First-principles data

Si–O bond cleavage in Si(OH)₃-OSi(OH)₃ (a cluster model of SiO₂) by OH⁻ in aqueous solution (no further explicit waters, etchant at 1 mol/L, associative path) was studied in ωB97M-V/SMD//B3LYP-D4 (remark: this method missed its lab check; with so few waters the separated reactants lie too high, so the etchant seems too reactive), where its Gibbs free energy of the reactant complex relative to the separated reactants at 25 °C equals -65.7 kJ mol⁻¹, its Gibbs energy of activation for TS1 measured from the separated reactants (Si-O formation and H transfer, 25 °C) equals -27.2 kJ mol⁻¹, its ΔG(INT) vs. separated reactants (adduct, 25 °C) equals -52.9 kJ mol⁻¹, its G_rel(TS2) at 25 °C (Si–O bond rupture, isolated reactants = 0) equals -31.4 kJ mol⁻¹ and its Gibbs free energy of the product complex relative to the separated reactants at 25 °C equals -53.6 kJ mol⁻¹. the aqueous cleavage of the Si-N bond of Si(OPO(OH)2)(OH)2-NHSiH3 (a cluster model of nitride in phosphoric acid) by HF with H3O⁺ (microsolvated by 3 additional H2O, c(preassociated etchant) = 1 mol/L, associative path) was studied in r2SCAN-D4/SMD//B3LYP-D4 (remark: this method missed its lab check), where its Gibbs free energy of the reactant complex relative to the separated reactants at 25 °C equals -5.9 kJ mol⁻¹, its Gibbs energy of activation for TS1 measured from the separated reactants (Si-F formation and H transfer, 25 °C) equals 0.0 kJ mol⁻¹, its ΔG(INT) vs. separated reactants (adduct, 25 °C) equals -46.7 kJ mol⁻¹, its G_rel(TS2) at 25 °C (Si–N bond rupture, isolated reactants = 0) equals -31.7 kJ mol⁻¹ and its Gibbs free energy of the product complex relative to the separated reactants at 25 °C equals -92.8 kJ mol⁻¹.